Calculated properties

[LAK on r²SCAN geometries] α-Ga2O3 (R-3c) with Ge on 1.56% of the Ga sites (6.5×10²⁰ cm⁻³), periodic array of neutral dopants, at the undoped r2SCAN lattice, no spin-orbit coupling (remark: the same calculation in HSE06 missed its lab check): calculated energy gap change of the dopant-free host with an equal number of excess electrons in a homogeneous neutralizing background = -0.006 eV, electron effective mass from the plasma frequency (undoped host in jellium, same n) = 0.376 m0, Drude plasma frequency of the pristine host with the same electron concentration and a uniform compensating background = 1.54 eV